First-principles data

Task: estimate the HISS result for Sb replacing the dangling-bond Ge (backed by two Ge and one O) near Al₂O₃ on Ge(001) (0.8 Å deep in Ge, interface 1, top Al₂O₃/Ge(001) interface) (remark: one site in one model; not checked against measurements).
Answer: passivation reaction energy (negative if exothermic) exchanging atoms with rhombohedral Sb and Ge (Fermi level at mid-gap of Ge) -0.16 eV